Calculated properties

Q: What does B2GP-PLYP-D3(BJ)//ωB97X-D3(BJ) give for the dissociative attachment process e + ZnH(SH) → H⁻ + Zn(SH) in the gas phase (remark: not checked against measurements)?
A: The thermodynamic energy threshold E_thr at 0 K is 2.72 eV.

Task: estimate the ωB97M-V//ωB97X-D3(BJ) result for the gas-phase dissociative ionization e⁻ + AlBr3(OMe2) → AlBr2(OMe2) + Br⁺ + 2 e⁻ (remark: not checked against measurements).
Answer: thermodynamic energy threshold E_thr at 0 K 16.29 eV

Q: What does ωB97M-V//ωB97X-D3(BJ) give for the gas-phase dissociative electron attachment e⁻ + SiH2(PMe3) → SiH2⁻ + PMe3 (remark: not checked against measurements)?
A: The thermodynamic energy threshold E_thr at 0 K is 0.60 eV.

Q: What does PBE0-D3(BJ)//ωB97X-D3(BJ) give for the gas-phase dissociative electron attachment e⁻ + NEt → H2CN + CH3⁻ (parent molecule: ethylnitrene) (remark: not checked against measurements)?
A: The thermodynamic energy threshold E_thr at 0 K is 1.15 eV.

Q: What does ωB97M-V//ωB97X-D3(BJ) give for ion-pair production in the gas phase (e + CF₂I₂ → CF₂I⁺ + I⁻ + e) (remark: not checked against measurements)?
A: The thermodynamic energy threshold E_thr at 0 K is 7.06 eV.

Task: estimate the B2GP-PLYP-D3(BJ)//ωB97X-D3(BJ) result for the gas-phase dissociative ionization e⁻ + Si(vinyl)F2 → SiF2 + C2H3⁺ + 2 e⁻ (remark: not checked against measurements).
Answer: thermodynamic energy threshold E_thr at 0 K 10.72 eV

Q: What does PBE0-D3(BJ)//ωB97X-D3(BJ) give for the gas-phase dissociative ionization e⁻ + GaMe2(SMe) → GaMe2 + SMe⁺ + 2 e⁻ (remark: not checked against measurements)?
A: The thermodynamic energy threshold E_thr at 0 K is 12.63 eV.

Task: estimate the ωB97M-V//ωB97X-D3(BJ) result for the gas-phase ion-pair formation e⁻ + BMeCl2 → BCl2⁺ + CH3⁻ + e⁻ (remark: not checked against measurements).
Answer: thermodynamic energy threshold E_thr at 0 K 11.76 eV